ordered Sn<sub>0.5</sub>Ge<sub>0.5</sub>(10-10) surface [P6<sub>3</sub>/mmc], 17.8 Å thick film | LDA (remark: doubtful: it includes the strain energy of another functional's geometry) | surface energy per unit area 0.49 J/m2
ordered Ga<sub>0.5</sub>Al<sub>0.5</sub>Sb(010) surface [Pmc2<sub>1</sub>], 22.7 Å thick film | PBE+D3(BJ) (remark: doubtful: it includes the strain energy of another functional's geometry) | surface energy per unit area 0.68 J/m2
In<sub>2</sub>AlAs<sub>3</sub>(11-20) surface [P3m1], 8.4 Å thick film | PBEsol | surface energy per unit area 0.57 J/m2
Ga2Al2P3As [Cm], (010) surface, 5.9 Å film | PET-OMat-S (machine-learned potential) | surface energy per unit area 0.81 J/m2